formula	space group	method	remark	E_f [eV/atom]
Pb2Sn2SeTe3	Pmmm	DFT-r2SCAN	-	-0.41
PtSc5Sb3	P63/mcm, #193	DFT (LDA)	doubtful: it includes the strain energy of another functional's geometry	-0.98
VSiC2	P63mc, #186	DFT-r2SCAN	doubtful: it includes the strain energy of another functional's geometry	-0.03
Ta2NbCo9	R3m	MACE-MPA-0 (machine-learned potential)	-	-0.20
YAlN2	R-3m	WC	-	-1.39
SnSeO4	Pnma, #62	DFT-PBEsol	-	-0.92
bismuth scandate	P3m1, #156	DFT-PBEsol	-	-2.29
ordered CaZr0.5Ti0.5O3	P4mm, #99	DFT-r2SCAN	doubtful: it includes the strain energy of another functional's geometry	-3.45